Calculated properties

1. amorphous InGaZnO4 of low density (4.75 g/cm³), Ga atom (bonded to 4 O at 1.82 to 1.86 Å), defect-free, quenched sample 2: r²SCAN with semicore states (remark: such values missed their lab check; a learned potential made the glass) C_Q (e²qQ/h) of ⁷¹Ga -17.9 MHz